Crystal	System	Method	Remark	In 3d XPS binding energy shift vs. the mean over In atoms in the defect-free film [eV]
low-density a-InGaZnO<sub>4</sub> (ρ = 5.24 g/cm³)	In atom (with a share of the trapped electrons; neighbours O at 2.13, 2.14 and 2.29 Å; nearest metal In at 2.92 Å; 2.65 Å from the defect) at interstitial H (charge -1; as a hydroxyl; nearest metals Zn at 2.4 Å, Ga at 2.6 Å, In at 2.6 Å, In at 2.7 Å and Ga at 2.9 Å)	HSE06 ΔSCF on r2SCAN geometries	not checked against measurements; a learned potential made the glass; metals trap two of the electrons, and in HSE06 such forms are almost never as stable as charge +1; without the cell's charged background, about 0.2 eV higher per unit of positive charge	-0.18